Crystal & Space group & Method & Result \\
\hline
RhCrSe4 & C2/m & r2SCAN+rVV10 & (ρλ)_max (worst transport axis) 43.9 ×10⁻¹⁶ Ω m² \\
ZnPt2TiCa & I-4m2 & DFT (r2SCAN) & (ρλ)_max (worst transport axis) 18.6 ×10⁻¹⁶ Ω m² \\
RhYBC & P4/nmm & DFT (r2SCAN) & (ρλ)_max (worst transport axis) 21.6 ×10⁻¹⁶ Ω m² \\
Zr2RuRh & P4/mmm & DFT (r2SCAN) & (ρλ)_max (worst transport axis) 10.4 ×10⁻¹⁶ Ω m² \\
AuIr4Sc5 & P4/mmm & DFT (r2SCAN) & (ρλ)_max (worst transport axis) 21.4 ×10⁻¹⁶ Ω m² \\
Sn2PdMg2 & C2/m & DFT (r2SCAN) & (ρλ)_max (worst transport axis) 30.9 ×10⁻¹⁶ Ω m² \\
Sn3Zn2Au4 & C2/m & DFT (r2SCAN) & (ρλ)_max (worst transport axis) 18.9 ×10⁻¹⁶ Ω m² \\
PdNb4Ta3 & Pmmm & DFT (r2SCAN) & (ρλ)_max (worst transport axis) 11.8 ×10⁻¹⁶ Ω m² \\
GaRh2Sc & P4/mmm & DFT (r2SCAN) & (ρλ)_max (worst transport axis) 46.7 ×10⁻¹⁶ Ω m² \\
Sn3Rh4Sr2Sb & P-4m2 & DFT (r2SCAN) & (ρλ)_max (worst transport axis) 56.3 ×10⁻¹⁶ Ω m² \\
Au8ZnGe2 & C2/m & DFT (r2SCAN) & (ρλ)_max (worst transport axis) 16.2 ×10⁻¹⁶ Ω m² \\
ScBa5S6 & C2/m & r2SCAN+rVV10 & (ρλ)_max (worst transport axis) 65.1 ×10⁻¹⁶ Ω m² \\
ZnCuV & I4mm & DFT (r2SCAN) & (ρλ)_max (worst transport axis) 24.0 ×10⁻¹⁶ Ω m² \\
HfScN2 & P4/mmm & DFT (r2SCAN) & (ρλ)_max (worst transport axis) 11.0 ×10⁻¹⁶ Ω m² \\
FeNi2Ge & P2_1/m & DFT (r2SCAN) & (ρλ)_max (worst transport axis) 53.8 ×10⁻¹⁶ Ω m² \\
BaIn2Ga2 & I4/mmm & DFT (r2SCAN) & (ρλ)_max (worst transport axis) 50.8 ×10⁻¹⁶ Ω m² \\
GaCo2MnC & P4/mmm & DFT (r2SCAN) & (ρλ)_max (worst transport axis) 39.3 ×10⁻¹⁶ Ω m² \\
IrRuMg2P2 & Ibam & DFT (r2SCAN) & (ρλ)_max (worst transport axis) 30.8 ×10⁻¹⁶ Ω m² \\
Al7ZnCa2 & P-4m2 & DFT (r2SCAN) & (ρλ)_max (worst transport axis) 73.4 ×10⁻¹⁶ Ω m² \\
Bi2Au2PdSb2 & C2/m & r2SCAN+rVV10 & (ρλ)_max (worst transport axis) 17.6 ×10⁻¹⁶ Ω m² \\
Ir2FeCr & P4/mmm & DFT (r2SCAN) & (ρλ)_max (worst transport axis) 14.4 ×10⁻¹⁶ Ω m² \\
InPd2Y & P6_3/mmc & DFT (r2SCAN) & (ρλ)_max (worst transport axis) 17.5 ×10⁻¹⁶ Ω m² \\
AuGeTe2 & Pmm2 & r2SCAN+rVV10 & (ρλ)_max (worst transport axis) 15.7 ×10⁻¹⁶ Ω m² \\
Ga4PdIr3Ca2 & P-4m2 & DFT (r2SCAN) & (ρλ)_max (worst transport axis) 26.1 ×10⁻¹⁶ Ω m² \\
Al7Cu5Y & Imm2 & DFT (r2SCAN) & (ρλ)_max (worst transport axis) 23.5 ×10⁻¹⁶ Ω m² \\
In5AgZr4 & P4/mmm & DFT (r2SCAN) & (ρλ)_max (worst transport axis) 25.4 ×10⁻¹⁶ Ω m² \\
CuBaTe2Se4 & I-42m & r2SCAN+rVV10 & (ρλ)_max (worst transport axis) 126 ×10⁻¹⁶ Ω m² \\
PtCo5Sc6 & Cmmm & DFT (r2SCAN) & (ρλ)_max (worst transport axis) 16.9 ×10⁻¹⁶ Ω m²; spin polarisation of the current 61 % \\
AuY3Ge3 & C2/m & DFT (r2SCAN) & (ρλ)_max (worst transport axis) 69.7 ×10⁻¹⁶ Ω m² \\
Sn2NiCe & Cmcm & DFT (r2SCAN) & (ρλ)_max (worst transport axis) 23.0 ×10⁻¹⁶ Ω m² \\
Sn4Au2Ag & C2/m & DFT (r2SCAN) & (ρλ)_max (worst transport axis) 20.6 ×10⁻¹⁶ Ω m² \\
Ga2Ti6As & P-62m & DFT (r2SCAN) & (ρλ)_max (worst transport axis) 39.1 ×10⁻¹⁶ Ω m² \\